Computed values

When In4Se3 [Pnnm] is calculated with r²SCAN+rVV10, the average phonon frequency of the In atoms is 96 cm-1 and the average phonon frequency of the Se atoms is 126 cm-1.

When cubic Mg4P6N12Te [I-43m] is calculated with DFT-r2SCAN, the average phonon frequency of the Mg atoms is 302 cm-1, the average phonon frequency of the P atoms is 589 cm-1, the average phonon frequency of the N atoms is 667 cm-1 and the average phonon frequency of the Te atoms is 106 cm-1.

We ran r²SCAN+rVV10 on C2H6AlBr3Te [Pbcm] and found that its average phonon frequency of the Al atoms is 336 cm-1, its average phonon frequency of the C atoms is 620 cm-1, its average phonon frequency of the H atoms is 1597 cm-1, its average phonon frequency of the Te atoms is 108 cm-1 and its average phonon frequency of the Br atoms is 94 cm-1.

When CuFeAlO4 [P21] is calculated with r²SCAN+U, the average phonon frequency of the Cu atoms is 212 cm-1, the average phonon frequency of the Fe atoms is 269 cm-1, the average phonon frequency of the Al atoms is 406 cm-1 and the average phonon frequency of the O atoms is 462 cm-1.

When orthorhombic yttrium tritelluride [Cmcm] is calculated with r²SCAN+rVV10, the average phonon frequency of the Y atoms is 123 cm-1 and the average phonon frequency of the Te atoms is 99 cm-1.

When orthorhombic K2FeF5 [Pnma] is calculated with r²SCAN+U, the average phonon frequency of the K atoms is 123 cm-1, the average phonon frequency of the Fe atoms is 284 cm-1 and the average phonon frequency of the F atoms is 261 cm-1.

We ran r²SCAN+rVV10 on monoclinic CaZn(TeO3)2 [C2/c] and found that its average phonon frequency of the Ca atoms is 214 cm-1, its average phonon frequency of the Zn atoms is 185 cm-1, its average phonon frequency of the Te atoms is 182 cm-1 and its average phonon frequency of the O atoms is 410 cm-1.

We ran DFT-r2SCAN on orthorhombic LaNi [Cmcm] and found that its average phonon frequency of the La atoms is 81 cm-1 and its average phonon frequency of the Ni atoms is 97 cm-1.

When orthorhombic Ca3Al2Si2 [Immm] is calculated with DFT-r2SCAN, the average phonon frequency of the Ca atoms is 155 cm-1, the average phonon frequency of the Al atoms is 256 cm-1 and the average phonon frequency of the Si atoms is 232 cm-1.

When α-vanadium oxysulfate is calculated with r²SCAN+U+rVV10, the average phonon frequency of the V atoms is 332 cm-1, the average phonon frequency of the S atoms is 689 cm-1 and the average phonon frequency of the O atoms is 524 cm-1.

When hexagonal Sr5Mn3O12F [P6_3/m] is calculated with r²SCAN+U, the average phonon frequency of the Sr atoms is 132 cm-1, the average phonon frequency of the Mn atoms is 369 cm-1, the average phonon frequency of the O atoms is 408 cm-1 and the average phonon frequency of the F atoms is 219 cm-1.

We ran DFT-r2SCAN on cubic ZnSi64 [P-43m] and found that its average phonon frequency of the Zn atoms is 137 cm-1 and its average phonon frequency of the Si atoms is 331 cm-1.

We ran DFT-r2SCAN on tetragonal CaCuO2 [P4/mmm] and found that its arithmetic mean of the phonon frequencies is 293 cm-1, its first-moment Debye temperature is 562 K, its widest phononic band gap is 0 cm-1, its zero-point energy is 54.5 meV atom⁻¹ and its heat capacity per unit mass at constant volume and 298 K is 0.613 J g⁻¹ K⁻¹.

When monoclinic LiYb2Cl5 [C2/c] is calculated with DFT-r2SCAN, the average phonon frequency of the Li atoms is 247 cm-1, the average phonon frequency of the Yb atoms is 73 cm-1 and the average phonon frequency of the Cl atoms is 163 cm-1.

When Na2BaCoV2O8 [P-3] is calculated with r²SCAN+U, the average phonon frequency of the Na atoms is 176 cm-1, the average phonon frequency of the Ba atoms is 87 cm-1, the average phonon frequency of the Co atoms is 205 cm-1, the average phonon frequency of the V atoms is 428 cm-1 and the average phonon frequency of the O atoms is 412 cm-1.

We ran r²SCAN+U on rhombohedral MgMnF6 [R-3] and found that its average phonon frequency of the Mg atoms is 326 cm-1, its average phonon frequency of the Mn atoms is 394 cm-1 and its average phonon frequency of the F atoms is 333 cm-1.

When BiSbS3 [Pnma] is calculated with r²SCAN+rVV10, the average phonon frequency of the Bi atoms is 75 cm-1, the average phonon frequency of the Sb atoms is 100 cm-1 and the average phonon frequency of the S atoms is 203 cm-1.

We ran DFT-r2SCAN on monoclinic BaCu2(AsO4)2 [P2_1/c] and found that its average phonon frequency of the Ba atoms is 89 cm-1, its average phonon frequency of the Cu atoms is 194 cm-1, its average phonon frequency of the As atoms is 324 cm-1 and its average phonon frequency of the O atoms is 453 cm-1.

We ran DFT-r2SCAN on hexagonal chromium diboride [P6_3/mmc] and found that its average phonon frequency of the Cr atoms is 313 cm-1 and its average phonon frequency of the B atoms is 666 cm-1.

When tetragonal magnesium antimonate [P4_2/mnm] is calculated with DFT-r2SCAN, the average phonon frequency of the Mg atoms is 342 cm-1, the average phonon frequency of the Sb atoms is 244 cm-1 and the average phonon frequency of the O atoms is 486 cm-1.

We ran DFT-r2SCAN on Al2Sn(BO3)2F2 [I41/amd] and found that its average phonon frequency of the Al atoms is 442 cm-1, its average phonon frequency of the Sn atoms is 127 cm-1, its average phonon frequency of the B atoms is 929 cm-1, its average phonon frequency of the O atoms is 550 cm-1 and its average phonon frequency of the F atoms is 354 cm-1.

We ran DFT-r2SCAN on hexagonal CaIn2P2 [P6_3/mmc] and found that its average phonon frequency of the Ca atoms is 164 cm-1, its average phonon frequency of the In atoms is 115 cm-1 and its average phonon frequency of the P atoms is 255 cm-1.

When tetragonal MgZrPd2Sb2 [I-42d] is calculated with DFT-r2SCAN, the average phonon frequency of the Mg atoms is 206 cm-1, the average phonon frequency of the Zr atoms is 171 cm-1, the average phonon frequency of the Pd atoms is 137 cm-1 and the average phonon frequency of the Sb atoms is 136 cm-1.

When triclinic SrCaCo(PO4)2 [P-1] is calculated with r²SCAN+U, the average phonon frequency of the Sr atoms is 124 cm-1, the average phonon frequency of the Ca atoms is 238 cm-1, the average phonon frequency of the Co atoms is 197 cm-1, the average phonon frequency of the P atoms is 637 cm-1 and the average phonon frequency of the O atoms is 496 cm-1.